Au2Cu3Al2 (C2/m), (001) surface, 18.9 Å film by SCAN+rVV10 => DOS within ~0.2 eV of EF 0.307 states/eV per atom
Ag1 Ga1 S1 Te1 (Cc, no. 9), Zn_Ga center, 1-in-8 replacement by r²SCAN => energy of substitution 0.6 eV
Bi2 Cl1 S4 Sc1 (010) (C2/m, no. 12), d_slab = 5.9 Å by HSE06 => computed band-gap energy 1.7 eV
Co5 Ge3 (P6₃/mcm, no. 193) by PBEsol (remark: without LO-TO splitting) => ω_max(Γ) 371 1/cm
wurtzite zinc oxide (P6₃mc, no. 186) by DD-r²SCANH => computed widest DOS gap near the Fermi level EF 3.344 eV, computed energy separation between the highest filled and lowest empty states 3.344 eV; vs observed: band gap 3.4 eV (298 K)
Hf1 Pt2 S10 Ta2 (P1̄, no. 2), Hfᵢ× center, 30-atom cell, chemical potentials of the pure elements by vdW-DF2 (remark: doubtful: it includes the strain energy of another functional's geometry) => ΔEf -1.8 eV
Hf3 Na1 O6 (Cm, no. 8) by PBEsol => DOS within ~0.4 eV of EF 0.306 states/eV per atom
Sc4Ir7Ge6 (Im-3m), Ti substituting for Sc, 1 in 8 by HISS => DOS within ~0.4 eV of EF 0.331 states/eV per atom